GGA-PBEsol run on LuBiAl₂O₆ in P4/mmm finished: volume = 10.2 Å³ per atom
Stillinger-Weber (force field) run on Hg₆S₅Se in C222 finished: volume = 25.6 Å³ per atom
r2SCAN+rVV10 run on Sb₂SSe₂ in P-3m1 finished: elastic constant C33 = 40.98 GPa, elastic constant C44 = 9.80 GPa, Poisson's ratio (Hill average) = 0.286
SevenNet-l3i5 (machine-learned potential) run on AgCu2TiSe4 in I-42m finished: volume = 23.7 Å³ per atom